First-principles data

Task: estimate the r2SCAN+rVV10 result for PdPtSe2 (Pmmm).
Answer: mass density 8.89 g/cm^3, energy above the lowest-energy combination of other phases 53 meV/atom and E_coh per atom 4.32 eV per atom

Q: What does r2SCAN+rVV10 give for the (131) surface of LaAcO2Te (Cmcm)?
A: The ionization energy is 3.6 eV.

Task: estimate the Boltzmann equation in the hybrid HSE06 result for CuTaO₃ (R3̄c) (temperature: 300).
Answer: average lattice thermal conductivity at 300 K from the Boltzmann transport equation (HSE06) 5.34 W/m·K, lowest principal lattice thermal conductivity (LTC) at 300 K from an HSE06 phonon BTE calculation 5.00 W/m·K, HSE06 Boltzmann-transport lattice thermal conductivity anisotropy (highest/lowest direction) at 300 K 1.20, HSE06-BTE average phonon linewidth normalized by frequency at 300 K 4.43 % and off-diagonal fraction κ_OD/κ_L at 300 K from phonon Boltzmann transport at the HSE06 level 11.42 %

Q: What does HSE06 with spin-orbit coupling where it matters, at 300 K give for Ba₂Sr₄PbFe₄O₁₀Br₆ (P4̄m2) (carriers: holes) (remark: without spin-orbit coupling)?
A: The hole density-of-states effective mass (HSE06) is 0.74 m_e.

Task: estimate the r2SCAN+rVV10 result for CdGaAsS (Pmn2₁).
Answer: energy above the lowest-energy combination of other phases 17 meV/atom and E_coh per atom 3.22 eV per atom

Task: estimate the r2SCAN+rVV10 result for SrBeI4 (I41/amd).
Answer: V/N 39 Å^3/atom

Experimentally, Zn3P2 (tetragonal, P42/nmc) has a density of 4.54 g/cm³ (calculated from unit cell).
Q: What does r²SCAN give for Zn₃P₂ (Ia3̄)?
A: The mass density is 4.70 g/cm^3, the energy above the lowest-energy combination of other phases is 25 meV/atom and the E_coh per atom is 2.48 eV per atom.

Task: estimate the r²SCAN result for a CaMnB₄(111) slab (P4/mmm).
Answer: electron work function 4.1 eV

Q: What does r2SCAN+U give for CoGaO₃ (C2/m) (NSP calculation)?
A: The V/N is 10 Å^3/atom.

Q: What does r²SCAN give for Ca₂AgAuO₄ (Cmce)?
A: The V/N is 14 Å^3/atom.

Task: estimate the r²SCAN result for BeScAlSnO₆ (Pna2₁).
Answer: V/N 10 Å^3/atom

Task: estimate the r2SCAN, from the optical spectrum result for Sc3SiN (Pm-3m).
Answer: free-carrier plasma frequency ω_p 4.11 eV

Q: What does r2SCAN+rVV10 give for TlI₂ (P2₁/c)?
A: The net spin moment is 0.0 Bohr magnetons per atom.

Task: estimate the HSE06 result for LiZnInAsP (Pmm2).
Answer: assured N_v*K* for electrons (HSE06) 0.9, assured conduction-band density of states effective mass at the HSE06 level 0.10 m_e, min[E_CB2(k) − E_CB1(k)] for k near the CBM (HSE06, up to 5 eV) 0.60 eV and averaged effective mass of the heavier carrier type with the HSE06 hybrid functional 0.25 m_e

Q: What does Boltzmann equation in the hybrid HSE06 give for BaHfN₂ (P4/nmm)?
A: The off-diagonal fraction κ_OD/κ_L at 300 K from phonon Boltzmann transport at the HSE06 level is 3.10 %, the HSE06 Boltzmann-transport lattice thermal conductivity anisotropy (highest/lowest direction) at 300 K is 1.87, the κ_L along the lowest-κ_L direction (HSE06, 300 K) is 3.80 W/m·K, the HSE06-BTE average phonon linewidth normalized by frequency at 300 K is 1.75 % and the average lattice thermal conductivity at 300 K from the Boltzmann transport equation (HSE06) is 6.05 W/m·K.

Task: estimate the r2SCAN, for the best-conducting or the mean polarisation result for Ca₈Mg₂NiPt (P422) (remark: above a zero of ε1 at 4.62 eV that is too damped to count).
Answer: lowest plasmon energy (best-conducting or mean polarization) 9.56 eV

Task: estimate the PBEsol result for BaThN₄ (C2).
Answer: net spin moment 0.0 Bohr magnetons per atom

Task: estimate the r2SCAN+rVV10 result for Ge₃Se₂S (Pnma).
Answer: computed smallest direct band-gap energy E_g,dir 1.11 eV

Q: What does r²SCAN give for Cu₉Cd₃SnSb₃S₁₃ (R3c)?
A: The a-axis lattice thermal conductivity at 300 K (r2SCAN, phonon BTE) is 0.72 W/m·K, the κ_L along b at 300 K (r2SCAN, phonon BTE) is 0.72 W/m·K, the c-axis κ_lat at 300 K from first-principles Boltzmann transport (r²SCAN) is 0.84 W/m·K, the phonon mean free path at which the normalized cumulative κ_L reaches 0.5 (BTE with r2SCAN, T = 300 K) is 43.4 nm, the Tr(κ_L)/3 of the isotopically pure material at 300 K (BTE, r2SCAN functional) is 0.76 W/m·K and the four-phonon contribution to the total scattering rate of heat-carrying phonons at 300 K (BTE, r2SCAN) is 14.4 %.

Task: estimate the PBEsol with the coupling to phonons result for Chevrel phase CaMo₆S₈.
Answer: electronic heat capacity coefficient γ_el 40.36 mJ/(mol K²)

Task: estimate the r²SCAN result for CaBi6S4 (R-3m).
Answer: shear modulus 14 GPa and modulus of elasticity 36 GPa

Task: estimate the perturbation theory (r2SCAN) result for orthorhombic SnWO₄ (temperature: 900, bands: hse06, carriers: electrons, doping: 19).
Answer: clamped-ion permittivity ε_∞ used for AMSET transport calculations 6.4

Task: estimate the r²SCAN result for RbK₃Mg₂Sb₂ (P4mm).
Answer: lowest principal plasma energy 0.89 eV, principal plasma energy ratio ħω_p,mid/ħω_p,max 1, α_sol (flat surface) 73 %, luminous transmittance in daylight (200 nm film) 10 %, quasi-static Q_LSPR (−ε_1/ε_2) at 555 nm 0.00 and reflectance R at λ = 555 nm 16 %

Q: What does PET-MAD, anharmonic (SCPH), static frequency at 300 K, on a structure that the potential relaxed and DFT didn't give for Cu2MoO4 (P-1) (temperature: 300)?
A: The static ω(Γ) of the lowest optical branch at T = 300 K (SCPH, MLIP) is 43 1/cm.

Q: What does HSE06 give for Si₃PON₅ (P1)?
A: The computed smallest direct band-gap energy E_g,dir is 6.02 eV.

Task: estimate the r2SCANh result for Mg₃InSb₅Se₆S₆ (Cm).
Answer: net spin moment 0.0 Bohr magnetons per atom

Task: estimate the r2SCAN+rVV10 result for BiTe₂ (C2/m) (NSP calculation).
Answer: V/N 35 Å^3/atom

Task: estimate the r²SCAN result for Li₅Ag₃Mg₄Ge₄Te₁₆ (P4̄).
Answer: V/N 32 Å^3/atom

Task: estimate the r2SCAN+DMFT at 600 K with no U on the anions result for Ti₃TaO₈ (P4̄m2) (double counting: following, bands: r2scan, kelvin: 600, wavelength: 633).
Answer: E_g from paramagnetic DMFT optics 0.0 eV, reflectance at a wavelength of 633 nm from dynamical mean-field theory 8 %, DMFT-calculated linear absorption coefficient for 633 nm light 5.3 per μm, optical spectral weight ratio SW_DMFT/SW_band (0.5 eV cutoff) 90 %, DMFT-calculated solar-weighted absorptance of the optically smooth metal 79 % and T_vis of a 10 nm film from DMFT 92 %

Task: estimate the r2SCAN+U result for Cu₃Nb₇O₁₉ (C2).
Answer: V/N 12 Å^3/atom

Q: What does HSE06 with independent particles, at long wavelengths give for ZnAl2Te4 (P-42c)?
A: The long-wavelength birefringence in the independent-particle approximation with HSE06 bands is 0.004 and the static refractive index (HSE06, independent-particle approximation) is 2.63.

Task: estimate the r²SCAN result for the (10-14) surface of GaCr(BO3)2 (R-3).
Answer: surface formation energy 1.0 J/m2